formula; symmetry; system; method; remark; result
ordered Mg0.5Cd0.5Te; P3m1, #156; Al-for-Mg substitution (Al_{Mg}); HSE06; -; "transition level above valence band (+1/0) 2.19 eV; transition level below conduction band (+1/0) 0.03 eV"
BiSb3Se6; P21/m, #11; Sn-for-Bi substitution (Sn_{Bi}); HSE06; -; "transition level above valence band (0/-1) 0.00 eV; transition level below conduction band (0/-1) 0.83 eV"
CuAlTe2; I-42d, #122; N-for-Te substitution (N_{Te}); HSE06; -; "transition level above valence band (0/-1) 0.06 eV; transition level below conduction band (0/-1) 2.21 eV"
Ti2Pd2AlSb; I-42d; O on Sb's site; r²SCAN with HSE06 band edges; further charges may be stable; "transition level above valence band (0/-1) 0.34 eV; transition level below conduction band (0/-1) 0.53 eV; transition level above valence band (-1/-2) 0.63 eV; transition level below conduction band (-1/-2) 0.23 eV"
hexagonal ZnTe; P63mc, #186; O-for-Te substitution (O_{Te}); r²SCAN+rVV10 with HSE06 band edges; -; "transition level above valence band (0/-1) 1.75 eV; transition level below conduction band (0/-1) 0.59 eV; transition level above valence band (-1/-2) 2.00 eV; transition level below conduction band (-1/-2) 0.34 eV"
Zn4B6O13; I-43m, #217; Li-for-Zn substitution (Li_{Zn}); HSE06; further charges may be stable; "transition level above valence band (0/-1) 0.85 eV; transition level below conduction band (0/-1) 4.63 eV"
Ta3SBr7; Cm, #8; O-for-Br substitution (O_{Br}), site 4b at 0.18 0.25 0.27; r²SCAN+rVV10 with HSE06 band edges; -; "transition level above valence band (+1/0) 0.35 eV; transition level below conduction band (+1/0) 1.23 eV; transition level above valence band (0/-1) 1.25 eV; transition level below conduction band (0/-1) 0.33 eV"
SrMoN3; P1, #1; S-for-N substitution (S_{N}), site 1a at 0.55 0.87 0.65; r²SCAN with HSE06 band edges; further charges may be stable; "transition level above valence band (+1/0) 1.38 eV; transition level below conduction band (+1/0) 0.05 eV"